rev-vdW-DF2 gives the saddle-point configuration for an inward S hop at the Si-terminated NiSi₂(111) surface (between the most stable adsorbed and absorbed (≤ 2.58 Å deep) states of S, at 2.0 atoms/nm²) (remark: the saddle leads to a state with a displaced host atom) a height of S relative to the top atomic plane of the clean surface of -1.97 Å, a shortest S–Si distance of 2.20 Å, a shortest S–Ni distance of 2.24 Å and a net charge on sulfur (Bader partitioning) of -1.10 e.

rev-vdW-DF2 predicts that an adsorbed S atom on PtSi(011) with Si termination (axis order b < a < c, 1.3 nm⁻² of S, ground-state site) has a height of S relative to the top atomic plane of the clean surface of 1.58 Å, a shortest S–Si distance of 2.05 Å and a net charge on sulfur (Bader partitioning) of -0.92 e.

rev-vdW-DF2 predicts that S_Si in ZrSi₂(021) (Si termination, depth 5.6 Å) (lattice parameters c < a < b) has a height of S relative to the top atomic plane of the clean surface of -5.56 Å, a S off-centering distance of 0.06 Å, a shortest S–Si distance of 2.54 Å, a shortest S–Zr distance of 2.67 Å, a net charge on sulfur (Bader partitioning) of -1.22 e and a maximum relaxation distance of any host atom of 0.63 Å.

rev-vdW-DF2 predicts that substitutional S replacing one Si atom at a depth of 0.3 Å beneath the Si-terminated C49-TiSi₂(021) surface (a < c < b, off-site S after relaxation) (remark: the real surface would probably be partly covered by its own adatoms) has a height of S relative to the top atomic plane of the clean surface of 0.51 Å, a S off-centering distance of 1.71 Å, a shortest S–Si distance of 2.15 Å, a shortest S–Ti distance of 2.54 Å, a net charge on sulfur (Bader partitioning) of -1.12 e and a maximum relaxation distance of any host atom of 0.20 Å.